Computed values

Fe<sub>2</sub>MnBa<sub>3</sub>O<sub>8</sub> in P-3m1, No. 164 by r2SCAN+U → electron effective mass m* 3.00 m₀
Sr3Sc2MoO9 in C2/m by DFT-r2SCAN → electron effective mass m* 2.10 m₀
CdAgRbBr<sub>4</sub> in P2<sub>1</sub>/m, No. 11 by r2SCAN+rVV10 → electron effective mass m* 0.35 m₀
Cs10Te4Se in I4/m by r2SCAN+rVV10 → electron effective mass m* 0.34 m₀
HgC4N2H4Br2 in Imma by r2SCAN+rVV10 → electron effective mass m* 2.80 m₀
Y<sub>15</sub>GdO<sub>24</sub> in C2, No. 5 by DFT-r2SCAN → electron effective mass m* 0.62 m₀
Sb2XeF14 in P-1 by r2SCAN+rVV10 → electron effective mass m* 13.00 m₀
potassium trifluoromethoxide in P2<sub>1</sub>/c, No. 14 by DFT-r2SCAN → electron effective mass m* 0.61 m₀